Calculations on RbBaP3O9·3H2O [P-1, no. 2] with r2SCAN0 yield a magnetization M of 0.0 Bohr magnetons per atom. Calculations on AlCrF6 [Fm-3m, no. 225] with r2SCAN+U yield a largest atom-resolved magnetic moment of 2.40 Bohr magnetons, a saturation magnetic polarisation Js of 0.00 T and an energy of the lowest non-ferromagnetic order relative to the ferromagnetic state of -1 meV per magnetic atom. Calculations on HfTi5N5 [Cm] with DFT-r2SCAN yield a modulus of rigidity (G) of 153 GPa and an elastic modulus of 378 GPa. Calculations on BaInSb [P3m1, no. 156] with r2SCAN+rVV10 yield a modulus of rigidity (G) of 17 GPa and an elastic modulus of 44 GPa.